At the rev-vdW-DF2 level, RuH2(PF3)4* → RuH2(PF3)3* + PF3* on Ru(0001) precovered with 7.5 O atoms/nm² (lateral cell area: 1.59 nm²) (remark: an earlier saddle may be higher; further bonds break past the saddle) shows a r(Ru···P) of the scissile bond in the transition structure of 3.62 Å, an abs(ν_imag) at the TS, rigid slab of 26 1/cm, a net charge on the adsorbate at the saddle point (Bader partitioning) of -0.15 e and an E_ZPE(TS) − E_ZPE(IS) of 0.02 eV.
According to PBEsol on rescaled r2SCAN geometries, the Ti-N pair (Ti on Al's site and interstitial N) in RuAl (Pm-3m) (CsCl type structure, 108-site supercell, 3.41 Å apart, sharing 2 host neighbours, N beside 2 Al and 4 Ru) (remark: not checked against measurements) has a pair binding energy (positive when binding is favorable) of -0.047 eV.